DFT-r2SCAN gives RbKI2 [R-3m] a r2SCAN band gap before spin-orbit correction of 4.59 eV.